formula & space group & method & result \\
\hline
orthorhombic K2 Pd1 S2 & Immm & r²SCAN with spin–orbit coupling & valence spin splitting 0.00 meV; valence spin splitting coefficient α 0.00 eV Å; conduction spin splitting 0.00 meV; conduction spin splitting coefficient α 0.00 eV Å \\
monoclinic Ca2 N4 Os1 & P2₁ & r²SCAN with spin–orbit coupling & valence spin splitting 31 meV; conduction spin splitting 0.00 meV; conduction spin splitting coefficient α 0.08 eV Å \\
triclinic O7 P2 Sn1 Zn1 & P1̄ & r²SCAN with spin–orbit coupling & valence spin splitting 0.00 meV; valence spin splitting coefficient α 0.00 eV Å; conduction spin splitting 0.00 meV; conduction spin splitting coefficient α 0.00 eV Å \\
NaNbTe2 & P63/mmc & r²SCAN with spin–orbit coupling & valence spin splitting 0.00 meV; valence spin splitting coefficient α 0.00 eV Å; conduction spin splitting 0.00 meV; conduction spin splitting coefficient α 0.00 eV Å \\
triclinic F8 O5 Y6 & P1 & r²SCAN with spin–orbit coupling & valence spin splitting 0.00 meV; conduction spin splitting 0.00 meV \\
tetragonal Cd1 O2 Zn1 & I4̄2d & r²SCAN with spin–orbit coupling & valence spin splitting 0.00 meV; valence spin splitting coefficient α 0.08 eV Å; conduction spin splitting 0.00 meV \\
Ca3SnSe4 & P4/mmm & r²SCAN with spin–orbit coupling & valence spin splitting 0.00 meV; valence spin splitting coefficient α 0.00 eV Å; conduction spin splitting 0.00 meV; conduction spin splitting coefficient α 0.00 eV Å \\
hexagonal Bi1 Li1 Na2 & P6₃/mmc & r²SCAN with spin–orbit coupling & valence spin splitting 0.00 meV; valence spin splitting coefficient α 0.00 eV Å; conduction spin splitting 0.00 meV; conduction spin splitting coefficient α 0.00 eV Å \\
Cs2NaRhI6 & Fm-3m & r²SCAN with spin–orbit coupling & valence spin splitting 0.00 meV; valence spin splitting coefficient α 0.00 eV Å; conduction spin splitting 0.00 meV; conduction spin splitting coefficient α 0.00 eV Å \\
tetragonal Ba1 K2 O7 Ta2 & I4/mmm & r²SCAN with spin–orbit coupling & valence spin splitting 0.00 meV; valence spin splitting coefficient α 0.00 eV Å; conduction spin splitting 0.00 meV; conduction spin splitting coefficient α 0.00 eV Å \\
InMoO4 & P-3m1 & r²SCAN with spin–orbit coupling & valence spin splitting 0.00 meV; valence spin splitting coefficient α 0.00 eV Å; conduction spin splitting 0.00 meV; conduction spin splitting coefficient α 0.00 eV Å \\
RbAgO & I4/mmm & r²SCAN with spin–orbit coupling & valence spin splitting 0.00 meV; valence spin splitting coefficient α 0.00 eV Å; conduction spin splitting 0.00 meV; conduction spin splitting coefficient α 0.00 eV Å \\
trigonal Ga3 O14 Sb1 Si2 Sr3 & P321 & r²SCAN with spin–orbit coupling & valence spin splitting 14 meV; conduction spin splitting 0.00 meV \\
tetragonal Cl4 La1 Li1 & I4₁/a & r²SCAN with spin–orbit coupling & valence spin splitting 0.00 meV; valence spin splitting coefficient α 0.00 eV Å; conduction spin splitting 0.00 meV; conduction spin splitting coefficient α 0.00 eV Å \\
monoclinic Ag1 Cl5 Li1 Y1 & C2/c & r²SCAN with spin–orbit coupling & valence spin splitting 0.00 meV; valence spin splitting coefficient α 0.00 eV Å; conduction spin splitting 0.00 meV; conduction spin splitting coefficient α 0.00 eV Å \\
La(HSO4)3 & P63 & r²SCAN with spin–orbit coupling & valence spin splitting 0.00 meV; conduction spin splitting 2 meV \\
Na2MgPt2O6 & C2/m & r²SCAN with spin–orbit coupling & valence spin splitting 0.00 meV; valence spin splitting coefficient α 0.00 eV Å; conduction spin splitting 0.00 meV; conduction spin splitting coefficient α 0.00 eV Å \\
trigonal Ag1 Bi1 Cl6 Pb1 & P3̄1c & r²SCAN with spin–orbit coupling & valence spin splitting 0.00 meV; valence spin splitting coefficient α 0.00 eV Å; conduction spin splitting 0.00 meV; conduction spin splitting coefficient α 0.00 eV Å \\
monoclinic C₁₁H₁₈N₄S₃ & P2₁ & r²SCAN with spin–orbit coupling & valence spin splitting 0.00 meV; conduction spin splitting 0.00 meV \\
triclinic C₁₁H₈N₂OPbS & P1̄ & r²SCAN with spin–orbit coupling & valence spin splitting 0.00 meV; valence spin splitting coefficient α 0.00 eV Å; conduction spin splitting 0.00 meV; conduction spin splitting coefficient α 0.00 eV Å \\
trigonal Ca1 Cu2 S2 & P3̄m1 & r²SCAN with spin–orbit coupling & valence spin splitting 0.00 meV; valence spin splitting coefficient α 0.00 eV Å; conduction spin splitting 0.00 meV; conduction spin splitting coefficient α 0.00 eV Å \\
monoclinic C1 N5 O2 Rb1 & Cc & r²SCAN with spin–orbit coupling & valence spin splitting 1 meV; conduction spin splitting 0.00 meV \\
C24H12 & P21/c & r²SCAN with spin–orbit coupling & valence spin splitting 0.00 meV; valence spin splitting coefficient α 0.00 eV Å; conduction spin splitting 0.00 meV; conduction spin splitting coefficient α 0.00 eV Å \\
monoclinic C₁₄H₂₂ & P2₁/c & r²SCAN with spin–orbit coupling & valence spin splitting 0.00 meV; valence spin splitting coefficient α 0.00 eV Å; conduction spin splitting 0.00 meV; conduction spin splitting coefficient α 0.00 eV Å \\
monoclinic Cl11 Ir1 La6 & C2/m & r²SCAN with spin–orbit coupling & valence spin splitting 0.00 meV; valence spin splitting coefficient α 0.00 eV Å; conduction spin splitting 0.00 meV; conduction spin splitting coefficient α 0.00 eV Å \\
Tl2PtBr4Cl2 & C2/m & r²SCAN with spin–orbit coupling & valence spin splitting 0.00 meV; valence spin splitting coefficient α 0.00 eV Å; conduction spin splitting 0.00 meV; conduction spin splitting coefficient α 0.00 eV Å \\
α′-digallium trisulfide & Cc & r²SCAN with spin–orbit coupling & valence spin splitting 0.00 meV; valence spin splitting coefficient α 0.05 eV Å; conduction spin splitting 0.00 meV \\
hexagonal N2 Se1 Th2 & P6₃/mmc & r²SCAN with spin–orbit coupling & valence spin splitting 0.00 meV; valence spin splitting coefficient α 0.00 eV Å; conduction spin splitting 0.00 meV; conduction spin splitting coefficient α 0.00 eV Å \\
orthorhombic Co1 Ge1 Te1 & Pbca & r²SCAN with spin–orbit coupling & valence spin splitting 0.00 meV; valence spin splitting coefficient α 0.00 eV Å; conduction spin splitting 0.00 meV; conduction spin splitting coefficient α 0.00 eV Å \\
orthorhombic F1 Ge1 N1 & Cmc2₁ & r²SCAN with spin–orbit coupling & valence spin splitting 0.00 meV; conduction spin splitting 0.00 meV \\
monoclinic Ag1 Hg1 P1 S3 & Cc & r²SCAN with spin–orbit coupling & valence spin splitting 12 meV; conduction spin splitting 0.00 meV; conduction spin splitting coefficient α 0.09 eV Å \\
hexagonal Ac1 H1 S1 & P6₃/mmc & r²SCAN with spin–orbit coupling & valence spin splitting 0.00 meV; valence spin splitting coefficient α 0.00 eV Å; conduction spin splitting 0.00 meV; conduction spin splitting coefficient α 0.00 eV Å \\